First-principles data

| Crystal | Space group | Case | Functional | Remark | Result |
|---|---|---|---|---|---|
| Cd4 Pd1 Sr1 | P-6m2, No. 187 | - | r²SCAN | - | mean atomic volume 23.4 Å3/atom |
| Au3VS2Te2 | Cmm2 | - | GGA-PBEsol | doubtful | static εr 12.8 |
| In3 Na3 S5 Se1 | P31m, No. 157 | - | TASK | - | computed Eg 3.01 eV |
| Hf1 Ni1 V1 Zr1 | P4mm, No. 99 | - | r²SCAN | - | total magnetic moment per atom 0.47 μB/atom |
| La1 N4 Sc3 | P4/mmm, No. 123 | on the lattice of YSc3N4 | LDA | - | electronic density of states near the Fermi level (within about 0.2 eV) 0.161 states/eV per atom |
| Pd2CuZn6 | P-62m | - | rev-vdW-DF2 | - | E_f -0.25 eV atom⁻¹ |
| AlPS4 | I-4 | +1% biaxial strain in the (001) plane | GGA-PBEsol | - | strain energy 0.094 meV per atom; avg. in-plane stress (+ = tension) 0.206 GPa |
| Ag1 Co1 Zr4 | P4/mmm, No. 123 | - | PBEsol+DMFT | - | computed Eg 0.00 eV |
| Cu1 Ge1 Rh2 | Fm-3m, No. 225 | - | GGA-PBEsol | - | electronic density of states near the Fermi level (within about 0.2 eV) 0.390 states/eV per atom; avg. Fermi velocity vF 5.175 10⁵ m/s; direction-averaged Drude plasma frequency 5.242 eV; orientationally averaged ρλ figure of merit 12.20 10⁻¹⁶ Ω m² |
| Ir1 Ru1 | P3m1, No. 156 | - | GGA-PBEsol | - | computed Eg 0.00 eV |
| Cu1 N1 Ti2 Zr1 | P4/mmm, No. 123 | - | HSE | - | electronic density of states near the Fermi level (within about 0.4 eV) 0.466 states/eV per atom; highest phonon frequency at q = 0 for the cell used in the calculation 684.0 1/cm |
| TiAg5 | P4/mmm | on the lattice of HfAg5 | WC | - | electronic density of states near the Fermi level (within about 0.2 eV) 0.606 states/eV per atom; degree of spin polarisation around EF 6.09 %; maximum local spin moment 0.796 Bohr magnetons |
| C1 Nb1 Si1 Ti1 | P63mc, No. 186 | - | HSE | - | E_f -0.80 eV atom⁻¹ |
| ZrPd2P2 | P-3m1 | - | LAK | - | E_f -0.80 eV atom⁻¹ |
| Ag1 Cl3 Na2 | Immm, No. 71 | - | r²SCAN | - | static εr 7.2 |
| La2TaNb3Co4 | C222 | - | PET-OMat-S (machine-learned potential) | - | mean atomic volume 19.2 Å3/atom |
| Ba2 Sn1 Zn3 | Pmm2, No. 25 | - | PET-OMat-S (machine-learned potential) | - | E_f -0.34 eV atom⁻¹ |
| Hf1 P2 Pd2 | P-3m1, No. 164 | - | r²SCAN | - | density ρ 9.205 g cm⁻³; mean NN distance 2.435 Å; lattice parameter a 3.900 Å; c-axis length 6.207 Å; average nearest-neighbor distance at the 6-coordinate Hf site 2.689 Å |
| Mg2 O6 Sc1 W1 | R3, No. 146 | - | PET-OMAD-S (machine-learned potential) | - | mean atomic volume 10.8 Å3/atom |
| Si2 W1 Zr1 | P21/m, No. 11 | - | r²SCAN | - | electron-phonon resistivity at 300 K 81.2 μΩ-cm |
| Pd1 Pt1 Sb2 | P-3m1, No. 164 | - | r²SCAN | - | electronic density of states near the Fermi level (within about 0.2 eV) 0.457 states/eV per atom; direction-averaged Drude plasma frequency 6.287 eV; basal-plane Drude plasma energy ħω_p 6.481 eV; ωp ∥ c 5.880 eV; orientationally averaged ρλ figure of merit 10.98 10⁻¹⁶ Ω m²; ρ0λ within the basal plane 10.49 10⁻¹⁶ Ω m² |
| Ga7PAs6 | I-4m2 | - | MACE-MPA-0 (machine-learned potential) | - | Hill-averaged shear modulus GH 35.58 GPa; polycrystalline Young's modulus (Hill) 90.79 GPa; C11 124.1 GPa; C12 29.16 GPa; C13 52.14 GPa; C33 92.81 GPa |
| Sn3Te4 | R-3m | - | HSE | - | electronic density of states near the Fermi level (within about 0.2 eV) 0.510 states/eV per atom |
| Cs1 P1 Zn1 | P-6m2, No. 187 | - | r²SCAN | - | mean atomic volume 28.2 Å3/atom |